Q: What does r2SCAN+D3(BJ) give for O$_{11}$Ta$_2$W$_2$ (No. 166)?
A: The calculated minimum direct energy gap is 3.374 eV.